Calculated properties

WFe (space group Cmmm) | PBEsol | density of states within about 0.2 eV of the Fermi level 1.151 states/eV per atom
Ti2PdPtZn2In2 (space group P-4m2) | PBEsol+SOC | density of states within about 0.2 eV of the Fermi level 0.526 states/eV per atom